When Au2LiNaPb2Te4 [P2] is calculated with hybrid DFT (HSE06), the calculated Eg is 1.31 eV.

We ran DFT (r2SCAN) on Al2SiZr [I4/mmm] and found that its Debye temperature from elastic wave velocities is 564.9 K.